formula	symmetry	functional	minimum first-shell distance around O [Å]	maximum distance from O to its first-shell neighbors [Å]
ordered Hf$_{0.5}$Ti$_{0.5}$O$_{2}$	Pc	DFT (PBE)	1.844	2.181
calcium vanadium oxide CaV$_{2}$O$_{6}$	C2/m	DFT (PBEsol)	1.623	1.991
monoclinic LaNbO$_{4}$	-	DFT (PBEsol)	1.855	1.927
HfZrO4	Pc	DFT (PBEsol)	2.030	2.253
tantalum titanium vanadium oxide TaTiV$_{2}$O$_{8}$	Cm	DFT (PBEsol)	1.739	2.165
monoclinic WO$_{3}$	P2$_{1}$/c	DFT (PBE)	1.787	1.965
Zn2As2O7	C2/m	r2SCAN meta-GGA	1.684	1.717
monoclinic LaTaO$_{4}$	-	r2SCAN meta-GGA	1.922	2.045
Li8SrCaB4O12	P2/m	DFT (PBE)	1.388	1.406
PbSO3	P21/m	DFT (PBEsol)	1.541	1.547
monoclinic ZrO$_{2}$	-	DFT (PBEsol)	2.050	2.252
ordered Sn$_{0.25}$Si$_{0.5}$Ge$_{0.25}$O$_{2}$	C2	DFT (PBEsol)	1.629	1.744